Computed values

Crystal & Space group & Case & Method & Remark & Result \\
\hline
WMoSe$_2$Te$_2$ & Imm2 & +1% uniaxial strain along [001] & PBE+D3(BJ) & - & mean electron effective mass 0.51 electron masses \\
HfZrSi$_2$O$_8$ & P2/m & on the lattice of HfZrTi2O8 & PBE & doubtful & hole mass (harmonic mean over directions) 1.052 m_e \\
SnHfO$_4$ & P$\bar{4}$2$_1$m & -3% uniaxial strain along [110] & PBEsol & - & volume 12.1 Å³ per atom \\
ordered Hf$_{0.5}$Zr$_{0.5}$S$_2$ & P$\bar{3}$m1 & - & PBE+D3(BJ) & - & static dielectric constant 34.0 \\